Calculated properties

- Rb2PdCl4 [P4/mmm]: DFT-PBE (remark: without LO-TO splitting) maximum zone-center phonon frequency (no LO-TO splitting) 309 1/cm